Calculated properties

r2SCAN meta-GGA predicts that TaMoS2Te2 (P3m1) (+2.4% biaxial strain in the (0001) plane) has a calculated band gap of 0.00 eV.
revPBE gives Ca4BiNbS8 (C2/m) a calculated band gap of 0.00 eV.